DFT results

[B2GP-PLYP-D3(BJ)//ωB97X-D3(BJ)] gas-phase DEA reaction MoOCl(OH) + e⁻ → MoO(OH) + Cl⁻ (remark: not checked against measurements): thermochemical threshold E_th(0 K) = 0.84 eV
[PBE0-D3(BJ)//ωB97X-D3(BJ)] gas-phase dissociative ionization e⁻ + InH3(SMe2) → InH2(SMe2) + H⁺ + 2 e⁻ (remark: not checked against measurements): thermochemical threshold E_th(0 K) = 16.64 eV
[ωB97M-V//ωB97X-D3(BJ)] the gas-phase dissociative ionization e⁻ + Ga(MeCp) → Ga⁺ + MeCp + 2 e⁻ (remark: not checked against measurements): thermochemical threshold E_th(0 K) = 9.41 eV
[r2SCAN-D4//ωB97X-D3(BJ)] gas-phase dissociative ionization e⁻ + RhMe(CO)3 → RhMe(CO)2 + CO⁺ + 2 e⁻ (remark: not checked against measurements): thermochemical threshold E_th(0 K) = 15.44 eV
[r2SCAN-D4//ωB97X-D3(BJ)] gas-phase dissociative electron attachment e⁻ + SnMe3(NHtBu) → SnMe3⁻ + NHtBu (remark: not checked against measurements): thermochemical threshold E_th(0 K) = 1.27 eV
[B2GP-PLYP-D3(BJ)//ωB97X-D3(BJ)] H⁻ formation from gaseous SiH2Br by electron-induced ion-pair dissociation, leaving SiHBr⁺ (remark: not checked against measurements): thermochemical threshold E_th(0 K) = 10.87 eV
[CCSD(T)//ωB97X-D3(BJ)] the gas-phase dissociative ionization e⁻ + ZnMe(NCO) → ZnMe⁺ + NCO + 2 e⁻ (remark: not checked against measurements): thermochemical threshold E_th(0 K) = 12.01 eV
[ωB97M-V//ωB97X-D3(BJ)] gas-phase reaction e + MoH2F2 → MoHF2 + H⁺ + 2e (remark: not checked against measurements; a ground state's spin is unsure): thermochemical threshold E_th(0 K) = 16.03 eV
[ωB97M-V//ωB97X-D3(BJ)] gas-phase ion-pair formation e⁻ + ZnMe(OPh) → Zn(OPh)⁻ + CH3⁺ + e⁻ (remark: not checked against measurements): thermochemical threshold E_th(0 K) = 10.72 eV
[B2GP-PLYP-D3(BJ)//ωB97X-D3(BJ)] gas-phase DEA reaction CF3CF2CHF2 + e⁻ → CHF2CFCF3 + F⁻, parent molecule: 1,1,1,2,2,3,3-heptafluoropropane (remark: not checked against measurements): thermochemical threshold E_th(0 K) = 1.52 eV
[B2GP-PLYP-D3(BJ)//ωB97X-D3(BJ)] the gas-phase dissociative electron attachment e⁻ + IrH2Cl2 → IrH2Cl⁻ + Cl (remark: not checked against measurements): thermochemical threshold E_th(0 K) = 0.87 eV
[CCSD(T)//ωB97X-D3(BJ)] dissociative electron attachment to gas-phase MgCl(NH2) yielding Mg(NH2)⁻ + Cl (remark: not checked against measurements): thermochemical threshold E_th(0 K) = 3.77 eV
[ωB97M-V//ωB97X-D3(BJ)] gas-phase dissociative ionization e⁻ + TiCl3(OEt) → TiCl3⁺ + OEt + 2 e⁻ (remark: not checked against measurements; a structure keeps a stray imaginary mode): thermochemical threshold E_th(0 K) = 13.00 eV
[PBE0-D3(BJ)//ωB97X-D3(BJ)] the gas-phase dissociative electron attachment e⁻ + TaClBr2 → TaBr2 + Cl⁻ (remark: not checked against measurements; a ground state's spin is unsure): thermochemical threshold E_th(0 K) = 1.21 eV
[CCSD(T)//ωB97X-D3(BJ)] dissociative electron capture by AlH(SiH3) in the gas phase giving AlH + SiH3⁻ (remark: not checked against measurements): thermochemical threshold E_th(0 K) = 0.12 eV
[ωB97M-V//ωB97X-D3(BJ)] the gas-phase dissociative ionization e⁻ + ZnMe(CF3) → Zn(CF3) + CH3⁺ + 2 e⁻ (remark: not checked against measurements): thermochemical threshold E_th(0 K) = 12.93 eV
[ωB97M-V//ωB97X-D3(BJ)] the gas-phase ion-pair formation e⁻ + ZrCpCl3 → ZrCl3⁺ + Cp⁻ + e⁻ (remark: not checked against measurements): thermochemical threshold E_th(0 K) = 10.33 eV
[r2SCAN-D4//ωB97X-D3(BJ)] reaction WClBr3(g) + e⁻ → WClBr2⁺(g) + Br(g) + 2e⁻ (remark: not checked against measurements; a ground state's spin is unsure): thermochemical threshold E_th(0 K) = 11.34 eV
[PBE0-D3(BJ)//ωB97X-D3(BJ)] gas-phase dissociative electron attachment e⁻ + SiF3(OtBu) → SiF2(OtBu) + F⁻ (remark: not checked against measurements): thermochemical threshold E_th(0 K) = 3.55 eV
[CCSD(T)//ωB97X-D3(BJ)] dissociative electron attachment to gas-phase MgClI yielding MgI⁻ + Cl (remark: not checked against measurements): thermochemical threshold E_th(0 K) = 2.93 eV
[r2SCAN-D4//ωB97X-D3(BJ)] gas-phase ion-pair formation e⁻ + MoCpF → MoCp⁺ + F⁻ + e⁻ (remark: not checked against measurements): thermochemical threshold E_th(0 K) = 9.12 eV
[CCSD(T)//ωB97X-D3(BJ)] reaction GeClBr3(g) + e⁻ → GeBr3⁺(g) + Cl(g) + 2e⁻ (remark: not checked against measurements): thermochemical threshold E_th(0 K) = 11.75 eV
[r2SCAN-D4//ωB97X-D3(BJ)] Cl⁻ formation from gaseous GeCl3(OCH2CF3) by electron-induced ion-pair dissociation, leaving a rearranged GeCl2(OCH2CF3)⁺ fragment (remark: not checked against measurements): thermochemical threshold E_th(0 K) = 8.15 eV
[PBE0-D3(BJ)//ωB97X-D3(BJ)] gas-phase CO⁺ formation via e⁻ + Co(SiCl3)(CO)3 → Co(SiCl3)(CO)2 + CO⁺ + 2e⁻ (remark: not checked against measurements; the double hybrid and the other functionals disagree; a ground state's spin is unsure): thermochemical threshold E_th(0 K) = 15.37 eV